Calculated properties

DFT-PBEsol gives Si solute at the fcc Rh Σ3 (111)[1-10] STGB (coherent twin) (1.33 solute atoms/nm²) (remark: the same calculation in r2SCAN missed its lab check) a segregation energy at the most stable site, relative to the most stable site in bulk Rh (negative = bound) of -0.07 eV.